First-principles data

| compound | system | theory | remark | result |
|---|---|---|---|---|
| α-cristobalite SiO2(101) with 4.9 single silanols per nm² | band of the Si-O stretch of OH bonded to Si (mixed with the motion of the slab's own bonds; one mode per cell) at the reacting site before the step O-HfCl3* + H2 → O-HfHCl2* + HCl (earlier: HfCl4 binds at O-H and loses Cl as HCl), 1.6 nm² cell | GGA-PBEsol | not checked against measurements | infrared intensity per cell for polarization perpendicular to the surface 17 km/mol |
| β-Si3N4(0001) with NH2 and NH coverages of 6.0 and 6.0 nm⁻² | band of the rock of NH2 bonded to Hf and N (mixed with the twist of NH2 bonded to Hf and N; one mode per cell) at the reacting site after the step N-HfCl3* + N2H4 → N-HfCl2(NHNH2)* + HCl (earlier: HfCl4 binds at N-H and loses Cl as HCl), 1.5 nm² per periodic cell | GGA-PBEsol | not checked against measurements; the product may have lower forms; less sure, as it couples to atoms that were held; rough, from few k-points | total in-plane IR intensity per cell (both components added) 81 km/mol |
| H/Si(110) (H-capped everywhere but the reacting site) | band of the bend of SiH bonded to three Si (4 modes per cell) at the reacting site after the step H2O(g) → OH* + H* (at two bonded surface atoms (bare Si and bare Si)), 1.3 nm² per periodic cell | GGA-PBEsol | not checked against measurements; the product may have lower forms; rough, from few k-points | total in-plane IR intensity per cell (both components added) 1100 km/mol |
| surface-hydroxylated α-Al2O3(0001) with bridge-bonded OH at an areal density of 15.3 nm⁻² | band of the antisymmetric Mo-F stretch of F bonded to Mo (mixed with the bend of OH bonded to two Al; the higher in wavenumber of 2 such; 2 modes per cell) at the reacting site after the step O-H* + MoF6 → O-MoF5* + HF, 1.4 nm² per periodic cell | rev-vdW-DF2 | not checked against measurements; the product may have lower forms; less sure, as it couples to atoms that were held | infrared intensity per cell for polarization perpendicular to the surface 32 km/mol |
| Ir(111) (clean) | band of the umbrella of GeH3 bonded to Ir (one mode per cell) at the reacting site after the step GeH4 → GeH3* + H*, 1.0 nm² per periodic cell | rev-vdW-DF2 | not checked against measurements; the product may have lower forms | infrared intensity per cell for polarization perpendicular to the surface 100 km/mol |
| bare C-type In2O3(111) | band of the symmetric Mo-O stretch of O bonded to In and Mo (one mode per cell) at the reacting site after the step MoO2Cl2 → MoO2Cl* + Cl*, 1.8 nm² per periodic cell | GGA-PBEsol | not checked against measurements; other bonds also changed, which the equation doesn't show; the product may have lower forms | infrared intensity per cell for polarization perpendicular to the surface 92 km/mol |
| Ru(0001) (clean) | band of the symmetric Ru-Si stretch of Si bonded to two C and three Ru (mixed with the motion of the slab's own bonds; one mode per cell) at the reacting site after the step SiMe3* → SiMe2* + Me* (earlier: SiMe3(NMe2) dissociates at its bond to NMe2), 1.0 nm² per periodic cell | rev-vdW-DF2 | not checked against measurements; the product may have lower forms | infrared intensity per cell for polarization perpendicular to the surface 1.4 km/mol |
| Mo(110) (clean) | band of the antisymmetric deformation of CH3 bonded to N (the lower in wavenumber of 2 such; 2 modes per cell) at the reacting site after the step SiMe3(NMe2) → SiMe3* + NMe2*, 1.1 nm² per periodic cell | GGA-PBEsol | not checked against measurements; the product may have lower forms | infrared intensity per cell for polarization perpendicular to the surface 0.4 km/mol |
| amorphous InGaZnO4 surface with 6.9 OH groups per nm² | band of the O-H stretch of hydrogen-bonded OH bonded to two Zn (one mode per cell) at the reacting site after the step O-H* + Si(OEt)4 → O-Si(OEt)3* + EtOH, 1.2 nm² per periodic cell | rev-vdW-DF2 | not checked against measurements; one small patch, and a learned potential made the glass; the product may have lower forms | infrared intensity per cell for polarization perpendicular to the surface 110 km/mol |
| hydroxylated m-HfO2(-111) with 2.3 terminal and 2.3 bridging OH groups per nm² | band of the bend of OH bonded to two Hf (the 2nd highest in wavenumber of 7 such; one mode per cell) at the reacting site before the step O-H* + O-Hf(OH)3* → (O)2Hf(OH)2* + H2O (earlier: HfCl4 binds at O-H and loses Cl as HCl, then H2O replaces the grafted group's Cl with OH, releasing HCl (three times)), 1.3 nm² per periodic cell | rev-vdW-DF2 | not checked against measurements | infrared intensity per cell for polarization perpendicular to the surface 19 km/mol |
| hydroxylated hexagonal La2O3(0001) at a coverage of 10.0 OH per nm² | band of the O-H stretch of weakly hydrogen-bonded OH bonded to three La (the higher in wavenumber of 2 such; 2 modes per cell) at the reacting site after the step O-H* + HfCl4 → O-HfCl3* + HCl, 1.2 nm² per periodic cell | r2SCAN+rVV10 | not checked against measurements; one of several forms of this termination; the product may have lower forms | infrared intensity per cell for polarization perpendicular to the surface 43 km/mol |
| bare p(2x2) Ge(100) slab with buckled Ge–Ge dimers | band of the rock of CH3 bonded to N (mixed with the antisymmetric deformation of CH3 bonded to N; the highest in wavenumber of 3 such; 4 modes per cell) at the reacting site after the step Hf(NMe2)4 → Hf(NMe2)3* + NMe2*, 1.3 nm² per periodic cell | rev-vdW-DF2 | not checked against measurements; the product may have lower forms | infrared intensity per cell for polarization perpendicular to the surface 15 km/mol |